[HSE] Mg2InSbO6 (space group R3): computed direct band gap = 4.209 eV, median optical transition energy E_med = 11.38 eV
[GGA-PBEsol] Cu2HgHfS3Se (space group Cm): volume per atom = 21 Å3/atom